Calculated properties

At the r2SCAN meta-GGA level, Mg3ZnSe2Te2 (space group R3m) shows a harmonic mean of the directional hole effective masses of 0.401 m_e. At the r2SCAN meta-GGA level, Cd2Mg5Te7 (space group R3m) shows a harmonic mean of the directional hole effective masses of 0.464 m_e. At the r2SCAN meta-GGA level, BrI2Rb3 (space group P-3m1, trigonal) shows a harmonic mean of the directional hole effective masses of 1.506 m_e. At the mTASK level, O6Sr3W (space group C2/m, monoclinic) shows a harmonic mean of the directional hole effective masses of 2.558 m_e. According to SCAN+rVV10, F6KLiZr (space group P312, trigonal) (remark: doubtful) has a harmonic mean of the directional hole effective masses of 6.642 m_e. According to DFT (PBEsol), Cl6INa (space group R-3, rhombohedral) (remark: doubtful) has a harmonic mean of the directional hole effective masses of 4.614 m_e. At the r2SCAN+D3(BJ) level, ordered Ba0.75Sr0.25IBr (space group Pm, monoclinic) shows a harmonic mean of the directional hole effective masses of 0.914 m_e. According to WC, ordered Mg0.5Cd0.5S0.5Se0.5 (space group P3m1, trigonal) (P = 6 GPa) has a harmonic mean of the directional hole effective masses of 0.506 m_e. At the MVS level, KLaO2 (space group P63/mmc) shows a harmonic mean of the directional hole effective masses of 1.869 m_e. At the vdW-DF3-opt1 level, GaVO4 (space group Cmcm) shows a harmonic mean of the directional hole effective masses of 1.734 m_e. According to DFT (PBEsol), La2RbSe4Tl (space group P-6m2, hexagonal) has a harmonic mean of the directional hole effective masses of 0.952 m_e, a Hill-averaged shear modulus GH of 18.91 GPa, a Young's modulus (Voigt–Reuss–Hill average) of 48.48 GPa, a single-crystal elastic constant C11 of 63.72 GPa and a single-crystal elastic constant C12 of 25.97 GPa. According to LAK, ordered In0.2Al0.8As0.8Sb0.2 (space group R3m, rhombohedral) has a harmonic mean of the directional hole effective masses of 0.280 m_e. According to DFT (PBEsol), Al2InLuO6 (space group P-3m1, trigonal) has a harmonic mean of the directional hole effective masses of 1.763 m_e, a Hill-averaged shear modulus GH of 91.89 GPa, a Young's modulus (Voigt–Reuss–Hill average) of 238.1 GPa, a single-crystal elastic constant C11 of 290.2 GPa and a single-crystal elastic constant C12 of 138.1 GPa. At the DFT (PBEsol) level, ordered Mg0.5Cd0.25Hg0.25S0.25Se0.75 (space group Amm2, orthorhombic) shows a harmonic mean of the directional hole effective masses of 0.290 m_e, a Hill-averaged shear modulus GH of 15.24 GPa, a Young's modulus (Voigt–Reuss–Hill average) of 41.57 GPa, a highest zone-center phonon frequency of the computed cell of 324.0 cm^-1, a mixing enthalpy with respect to Amm2 Cd3HgSSe3 and Amm2 Mg3HgSSe3 of -2.082 meV atom⁻¹ and a Voigt-Reuss-Hill Poisson ratio ν_VRH of 0.364. At the M11-L level, Rb2CaMgF6 (space group Fm-3m) (remark: doubtful) shows a harmonic mean of the directional hole effective masses of 4.150 m_e. At the MVS level, ordered Mg0.5Hg0.5PbP2 (space group I-4, tetragonal) shows a harmonic mean of the directional hole effective masses of 0.162 m_e. According to DFT (PBEsol), H2Na2S (space group C2/c, monoclinic) (remark: doubtful) has a harmonic mean of the directional hole effective masses of 2.798 m_e. At the r2SCAN meta-GGA level, AlO8V2Y (space group I-4, tetragonal) shows a harmonic mean of the directional hole effective masses of 1.738 m_e. According to r2SCAN meta-GGA, AlF6Sc (space group R-3, rhombohedral) (remark: doubtful) has a harmonic mean of the directional hole effective masses of 7.274 m_e. At the r2SCAN meta-GGA level, Sr2HfS4 (space group Pbam) shows a harmonic mean of the directional hole effective masses of 0.643 m_e. According to r2SCAN meta-GGA, half-Heusler RhSbTi has a harmonic mean of the directional hole effective masses of 0.644 m_e. At the r2SCAN+D3(BJ)-ATM level, Mg3ScGaO6 (space group R3m) shows a harmonic mean of the directional hole effective masses of 1.314 m_e. At the r2SCAN meta-GGA level, Br6GePbTl2 (space group R3, rhombohedral) shows a harmonic mean of the directional hole effective masses of 0.367 m_e. At the HLE16 level, F2PtS6 (space group C2/m, monoclinic) shows a harmonic mean of the directional hole effective masses of 1.796 m_e.